Computed values

Si(001)-(2×1) slab with the remaining surface sites passivated by hydrogen, band of the wag of SiH2 bonded to Cl and Si (one mode per cell) at the reacting site after the step SiH2Cl2(g) → SiH2Cl* + Cl* (at the two atoms of one dimer (bare Si and bare Si)), 2.4 nm² cell
functional: r2SCAN+rVV10
remark: the product may have lower forms
harmonic vibrational frequency: 802 cm⁻¹
harmonic frequency of the deuterated isotopologue (D replacing H): 609 cm⁻¹

hydroxylated α-cristobalite SiO₂(101) (single silanols, 4.9 OH/nm²), band of the O-H stretch of weakly hydrogen-bonded OH bonded to Si (the higher in wavenumber of 2 such; 4 modes per cell) at the reacting site after the step O-H* + MoOCl4 → O-MoOCl3* + HCl, 1.6 nm² cell
functional: GGA-PBEsol
remark: such values missed their lab check in r2SCAN+rVV10; the product may have lower forms
intensity-weighted band centre (harmonic): 3593 cm⁻¹